Calculated properties

Q: What does ωB97X-D3(BJ) give for the bimolecular gas-phase exchange PtH(CH3)(CO)2 + BH3 → PtH2(CO)2 + BH2CH3?
A: The entropy of activation at 298 K with respect to the free reactants (singlet channel, 1 bar standard state) is -154.3 J/(mol K) and the ZPE correction to the singlet barrier height measured from the isolated reactants is 10.9 kJ/mol.

Q: What does DD-r²SCAN give for the germanium–hafnium complex (Ge(Si)–Hf(Si)) in β-Si3N4 (P63/m, No. 176) (net spin 1 μB at charge -1 and 0 μB at charge -2, in a metastable form at charge -1) (remark: it has rearranged away from the named sites; one charge is never the lowest (negative U); such values missed their lab check)?
A: The vertical emission energy for radiative electron capture at charge state -1 is 1.93 eV, the vertical defect-to-conduction-band transition energy, initial charge -2 is 4.90 eV, the vertical emission energy for radiative hole capture at charge state -2 is 2.05 eV and the vertical photoionization energy for hole emission from charge state -1 is 5.02 eV.

Q: What does harmonic transition-state theory on rev-vdW-DF2 give for MoOCl4* → MoOCl3* + Cl* on Mo(321) precovered with 7.2 CO/nm² (1.11 nm² cell) (remark: this method missed its lab check on clean surfaces' barriers; the layer rearranges into a higher form than its reference, and a lower one may exist; it may split as it lands; may be too fast, as any rise to the separated fragments isn't counted)?
A: The decadic logarithm of the forward rate coefficient in s⁻¹ at 200 °C is 9.3, the decadic logarithm of the forward rate coefficient in s⁻¹ at 300 °C is 9.9 and the decadic logarithm of the forward rate coefficient in s⁻¹ at 400 °C is 10.4.

Task: estimate the optB88-vdW//rev-vdW-DF2 result for the reaction Co(acac)2* → Co(CH3C(O)CHC(CH2)O)(acac)* + H* on Si-terminated CoSi2(111) precovered with 2.7 acac per nm² (1.49 nm² cell, acac: acetylacetonate) (remark: the same calculation in rev-vdW-DF2 missed its lab check on clean surfaces' barriers; the barrier may be far too high, as the path may not begin at the reactant's lowest pose; the surface itself rearranges; the layer rearranges into a higher form than its reference, and a lower one may exist; the search may have missed a lower arrangement of the layer; it binds differently on the clean surface).
Answer: transition-state destabilization relative to the clean surface, both energies referenced to the gas (positive = less stable) 2.27 eV

Q: What does rev-vdW-DF2 give for a bilayer of WSiGeN4 (N-Ge-N-W-N-Si-N from the bottom) on WSi2N4 in AbBcBbA CbBaBbC stacking (sites lettered from the bottom, anions in capitals, strained to a common lattice) (remark: not checked against measurements)?
A: The energy above the AbBcBbA BaAcAaB stacking is 35.41 meV per unit cell, the vertical distance between the nearest atomic planes of adjacent layers is 3.057 Å, the electrostatic potential jump from the vacuum below to the vacuum above is 526.1 mV, the interlayer shear mode of rigid layers is 8.3 1/cm and the interlayer breathing frequency ωLB in the rigid-layer model is 24.4 1/cm.

Q: What does collision-limit rate theory on ωB97M-V//ωB97X-D3(BJ) give for the protolytic elimination of HCl from RhCl(CO)2 + PH3 to form Rh(PH2)(CO)2 in the gas phase (remark: this method missed its lab check on rates; no saddle was found, and the real rate may be far lower; the pair may be trapped as a complex)?
A: The log10 of an upper limit on the reaction probability per collision at 100 °C in the high-pressure limit is -6.6, the log10 of an upper limit on the reaction probability per collision at 200 °C in the high-pressure limit is -5.2, the log10 of an upper limit on the reaction probability per collision at 300 °C in the high-pressure limit is -4.3 and the log10 of an upper limit on the reaction probability per collision at 400 °C in the high-pressure limit is -3.7.

Task: estimate the r2SCAN meta-GGA result for a Ga atom (bonded to 4 O; 3.56 Å from the defect) at interstitial H (charge +1; as a hydroxyl; nearest metals Zn at 2.3 Å, In at 2.6 Å, Ga at 2.8 Å, Zn at 2.9 Å and Ga at 2.9 Å) in amorphous In-Ga-Zn oxide (In:Ga:Zn = 1:3:2) (remark: such values missed their lab check; a learned potential made the glass; includes a lasting rearrangement of the glass).
Answer: ⁷¹Ga NMR quadrupolar coupling parameter C_Q 11.8 MHz and quadrupole asymmetry parameter η 0.57

Q: What does optB88-vdW//rev-vdW-DF2 give for the reaction Ni(CH2CHCH2)(Cp)* → Ni(CH2CHCH2)* + (Cp)* on Ni-terminated δ-Ni2Si(100) (axes b < a < c) precovered with 2.9 N(CH3)2 per nm² (1.05 nm² cell) (remark: the same calculation in rev-vdW-DF2 missed its lab check on clean surfaces' barriers; the layer rearranges into a higher form than its reference, and a lower one may exist; an adsorbate's ring lies on the surface, and has nearly left its metal; the barrier may be too high, as the path starts above the reactants' lowest state)?
A: The reaction barrier measured from the adsorbed reactant is 0.99 eV.

Q: What does r2SCAN meta-GGA give for Al on Ge's site next to Bi on Ge's site in diamond-cubic Ge (Fd-3m) (at the measured lattice, charge 0)?
A: The average Bader charge of 3 Ge atoms 3.0 Å from the defect center is -0.51 e, the average Bader charge of 3 Ge atoms 3.4 Å from the defect center is -0.02 e, the average Bader charge of 5 Ge atoms 4.2 Å from the defect center is 0.01 e and the average Bader charge of 3 Ge atoms 4.9 Å from the defect center is 0.00 e.

Task: estimate the transition-state theory on HSE06//r²SCAN+rVV10 result for a single Si adatom on 4H-SiC(0001), with one H on each top Si atom (remark: the same calculation in r2SCAN+rVV10 missed its lab check on barriers; the adatom is metastable, as it's lower once it enters or rearranges the surface; it has partly or wholly broken a bond of the surface; the prefactor is assumed, and may be tenfold off).
Answer: Γ_hop per path in the easiest direction at 25 °C 3.4e-09 s⁻¹, Γ_hop per path in the easiest direction at 100 °C 7.9e-05 s⁻¹, Γ_hop per path in the easiest direction at 250 °C 8.3 s⁻¹ and Γ_hop per path in the easiest direction at 400 °C 5400 s⁻¹

Task: estimate the LAK on r²SCAN geometries result for an In atom (bonded to 6 O at 2.08 to 2.32 Å) in amorphous In-Ga oxide (In:Ga = 3:1) (defect-free, quenched sample 7) (remark: such values missed their lab check, which had only other elements; a learned potential made the glass).
Answer: ¹¹⁵In nuclear quadrupole coupling constant (C_Q) -152 MHz

Task: estimate the PBEsol on HSE06 geometries result for substitutional osmium on the aluminum site (Os(Al)) in alpha-Al2O3 (R-3c, No. 167) (charge -2, spin 1/2, about C1 symmetry, nucleus: O with 4 Al at 1.84 to 2.05 Å, 4.78 Å from the atom with the most spin) (remark: this charge is never the stable one).
Answer: ¹⁷O A_iso -21.0 MHz, anisotropic part b of the ¹⁷O hyperfine interaction (A∥ = a_iso + 2b) -1.30 MHz, eQV_zz/h at the ¹⁷O nucleus 3.51 MHz and atomic spin population (Voronoi partitioning) 0.011 electrons

Q: What does r²SCAN with HSE06 band edges give for substitutional molybdenum on the zirconium site (Mo(Zr)) in orthorhombic perovskite ZrPbO3 (Pbam, No. 55) (in the growth that favours it most, with chemical potentials relative to the elements of -1.9 eV for Mo and -6.26 eV for Zr) (remark: not checked against measurements)?
A: The defect formation energy at the valence band maximum (q = +2) is -3.75 eV, the defect formation energy at the valence band maximum (q = +1) is -1.52 eV, the defect formation energy at the valence band maximum (q = 0) is 1.03 eV, the defect formation energy at the valence band maximum (q = -1) is 3.77 eV, the defect formation energy at the valence band maximum (q = -2) is 7.71 eV and the defect formation energy at the valence band maximum (q = -3) is 11.26 eV.

Task: estimate the r2SCAN meta-GGA result for substitutional rhodium (Rh(Ru)) in Ru (P63/mmc, No. 194).
Answer: q_Bader(Rh) -0.23 e, Rh magnetic moment 0 Bohr magnetons, trace of the relaxation volume tensor 0.2 Å3 and nearest Rh–Ru separation 2.65 Å

Q: What does r2SCAN meta-GGA give for Co on Al's site at the threading screw (c-type) dislocation in AlN (P63mc) (Burgers vector [0001], line along [0001], lowest core structure found, one defect per 10.0 Å of line) (remark: this method missed its lab check in Si)?
A: The binding energy to the dislocation (positive = attractive) at a Fermi level 1.18 eV above the VBM is 2.47 eV and the binding energy to the dislocation (positive = attractive) at a Fermi level 3.33 eV above the VBM is 2.25 eV.

Q: What does r²SCAN with semicore states give for a Ga atom (bonded to 5 O at 1.84 to 2.02 Å) in amorphous Ga-Zn oxide (Ga:Zn = 2:1) (defect-free, quenched sample 7) (remark: such values missed their lab check; a learned potential made the glass)?
A: The ⁷¹Ga NMR quadrupolar coupling parameter C_Q is -19.0 MHz.

Q: What does DD-PBE0 on HSE06 geometries give for antisite gallium on the phosphorus sublattice (Ga(P)) in 3C-GaP (charge 0, spin 1, about C3v symmetry, nucleus: Ga with 4 P at 2.36 to 2.37 Å, 5.96 Å from the atom with the most spin, mean of 6 alike) (remark: the ground state is unsure; the isotropic part lacks core polarization)?
A: The ⁶⁹Ga isotropic hyperfine coupling is 17.6 MHz and the ⁶⁹Ga anisotropic hyperfine parameter b (A∥ = a + 2b) is 3.03 MHz.

Task: estimate the ωB97M-V/SMD//B3LYP-D4 result for the aqueous Si(OSiH3)(OH)2-OSiH3 + H3PO4 reaction (Si–O cleavage, SiO2 cluster model) (no further explicit waters, etchant at 1 mol/L, associative path) (remark: this method missed its lab check).
Answer: G_rel of the reactant complex (RC) at 25 °C, with the infinitely separated reactants set to zero 16.6 kJ/mol, free energy of TS1 (Si–O formation with H transfer) relative to the isolated reactants at 25 °C 78.5 kJ/mol, G(adduct intermediate) − G(separated reactants) at 25 °C 61.4 kJ/mol and ΔGPC relative to isolated reactants (T = 25 °C) 26.3 kJ/mol

Q: What does HSE06 on r²SCAN geometries give for an O atom (bonded to 3 In; 3.47 Å from the defect) at interstitial H (charge -1; as a hydroxyl; nearest metals Ga at 2.3 Å, Ga at 2.5 Å, In at 2.6 Å, In at 3.1 Å and In at 3.2 Å) in amorphous In-Ga-Zn oxide (In:Ga:Zn = 3:2:1) (remark: such values missed their lab check; a learned potential made the glass; metals trap two of the electrons, and in HSE06 such forms are almost never as stable as charge +1; includes a lasting rearrangement of the glass)?
A: The ¹⁷O quadrupolar coupling constant C_Q is 5.66 MHz.

Q: What does r2SCAN meta-GGA give for an O atom (bonded to 2 In and 2 Zn; 2.90 Å from the defect) at interstitial H (charge +1; as a hydroxyl; nearest metals In at 2.7 Å, In at 2.8 Å, Zn at 2.8 Å, In at 2.9 Å and In at 3.1 Å) in amorphous In-Zn oxide (In:Zn = 2:1) (remark: such values missed their lab check; a learned potential made the glass)?
A: The ¹⁷O quadrupolar coupling constant C_Q is 2.29 MHz and the quadrupole asymmetry parameter η is 0.81.

Q: What does r²SCAN ΔSCF on r²SCAN+rVV10 geometries give for a surface In atom (bonded to 5 O, and to O of the adsorbate; 1.3 Å below the adsorbate-free surface's top heavy atom; one of 3 alike) beside the adsorbed product of the step OH* + H2O2 → OOH* + H2O on In2O3(111) (bixbyite, hydroxylated, bridging OH: 3.4 nm⁻²) (coverage 0.56 per nm²) (remark: the product may have lower forms)?
A: The In 3d5/2 chemical shift referenced to the substrate's own In 3d5/2 line is 0.44 eV, the In 3d5/2 core-level shift excluding final-state screening, relative to the same line of the substrate is 0.29 eV and the final-state contribution to the In 3d5/2 core-level shift relative to the substrate peak is 0.15 eV.

Q: What does r²SCAN+rVV10 give for tBuOH adsorbed on bare monoclinic ZrO2(-111) (coverage 0.75 per nm², intact) (remark: at best metastable, as a reacted form is lower in r2SCAN+rVV10)?
A: The E_slab+ads − E_slab − E_ads,free is -1.59 eV.

Q: What does RPBE//rev-vdW-DF2 give for Al(CH3)3* ⟶ Al(CH3)2* + CH3* on Al/Co-terminated CoAl(110) with a prior CH3 areal density of 6.6 per nm² (0.91 nm² cell) (remark: the layer rearranges into a higher form than its reference, and a lower one may exist; only an estimate, as no saddle converged; DFT didn't follow the whole path)?
A: The transition-state level on the energy profile, with the gas-phase reactant as zero is 3.20 eV.

Q: What does PBEsol on r²SCAN geometries give for nickel diffusing by the vacancy mechanism in MoC (P-6m2, No. 187) (on C's site, paired with a vacancy of C) (remark: not checked against measurements; activation energies built on it missed their lab check)?
A: The Em in the (001) plane is 1.83 eV, the upper-bound activation energy for migration in three dimensions is 4.16 eV and the highest saddle-point energy for solute jumps, relative to the most stable solute–vacancy pair is 0.25 eV.

Task: estimate the DFT (PBEsol) result for Ti migration along the Σ5 (310)[001] symmetric tilt grain boundary in fcc Rh (remark: the same calculation in r2SCAN missed its lab check).
Answer: relative stability of substitutional Ti (energy above the lowest-energy Ti state there) 0.00 eV and energy penalty for Ti as an interstitial or interstitialcy relative to its most stable state there 1.10 eV

Q: What does r²SCAN+rVV10 give for a loss peak (mostly the antisymmetric C-H stretch of CH3 bonded to N; the higher in wavenumber of 2 such) in the infrared difference spectrum (after less before, reacting groups only, field normal to the surface, 20 cm-1 line width) of the step O-Hf(C5H5)(NMe2)(OH)* + H2O → O-Hf(C5H5)(OH)2* + HNMe2 (earlier: HfCp(NMe2)3 binds at O-H and loses NMe2 as HNMe2, then H2O replaces the grafted group's NMe2 with OH, releasing HNMe2) on α-cristobalite SiO2(101) with 4.9 single silanols per nm² (1.6 nm² cell) (remark: not checked against measurements; the product may have lower forms)?
A: The infrared (IR) absorption intensity lost per simulation cell, as for one line of the same height is 2.0 km/mol.

Q: What does HSE06 ΔSCF on r²SCAN geometries give for an O atom (of a hydroxyl; neighbours In at 2.05 Å (which has 6 O), In at 2.12 Å (6 O); H at 0.978 Å; 0.98 Å from the defect) at interstitial H (charge +1; as a hydroxyl; nearest metals Ga at 2.3 Å, In at 2.5 Å, Zn at 2.5 Å, In at 2.8 Å and In at 3.4 Å) in amorphous InGaZnO4 (remark: a learned potential made the glass; includes a lasting rearrangement of the glass; without the cell's charged background, about 0.2 eV higher per unit of positive charge)?
A: The core-electron binding energy shift ΔCEBE of O 1s from the O mean in the defect-free film is 0.55 eV.

Task: estimate the r²SCAN+rVV10 result for a shorted capacitor of tetragonal (P4mm) PbZr0.5Ti0.5O3 (001) between VN(001) electrodes (17 cation planes thick, ending in (Zr,Ti)O2, ordered alloy, rock-salt VN strained to fit the film, abrupt single-domain model, planes counted from the interface that the polarization points away from) (remark: not checked against measurements).
Answer: DOS at the Fermi level in cation layer 13 0.19 per eV per cation, DOS at the Fermi level in cation layer 14 0.016 per eV per cation, DOS at the Fermi level in cation layer 15 0.46 per eV per cation, DOS at the Fermi level in cation layer 16 0.017 per eV per cation and DOS at the Fermi level in cation layer 17 0.19 per eV per cation

Q: What does PW6B95-D3(BJ)//ωB97X-D3(BJ) give for the gas-phase protolysis Cu(P(CH3)3)Cp + HI → Cu(P(CH3)3)I + CpH (remark: the same calculation in ωB97M-V missed its lab check on transition metals' reaction enthalpies)?
A: The ΔrH(298 K) is -74.9 kJ/mol.

Task: estimate the G0W0@ωB97X-D3(BJ)//ωB97X-D3(BJ) result for gaseous SOI2 (name: diiodooxosulfur).
Answer: binding energy of occupied level 1, counted from the highest, with levels of like energy grouped 9.8 eV, binding energy of occupied level 2, counted from the highest, with levels of like energy grouped 9.9 eV, binding energy of occupied level 3, counted from the highest, with levels of like energy grouped 10.2 eV, binding energy of occupied level 4, counted from the highest, with levels of like energy grouped 10.7 eV, binding energy of occupied level 5, counted from the highest, with levels of like energy grouped 11.4 eV and binding energy of occupied level 6, counted from the highest, with levels of like energy grouped 11.4 eV

Task: estimate the r2SCAN meta-GGA result for the lithium–hydrogen complex (Li(Ga)–H(i)) in beta-Ga2O3 (C2/m, No. 12) (on the Ga site with 4 O neighbours at a mean 1.84 Å, net spin 1 μB at charge 0 and 0 μB at charge -1) (remark: such barriers missed their lab check, and real ones can be far lower).
Answer: classical electron-capture energy barrier from the crossing of the configuration-coordinate curves, initial charge 0 0.26 eV

Task: estimate the G₀W₀@r²SCAN + r²SCAN relaxation energies result for Ti on C's site in Si2CN4 (Aea2) (remark: less sure for a partly filled d or f shell; an unsure finite-size correction; the carriers may be the host's own; a charge may not be stable; the host's gap may be too narrow; not converged with the cell's size; not checked against measurements).
Answer: (2-/3-) level relative to the valence band maximum 5.84 eV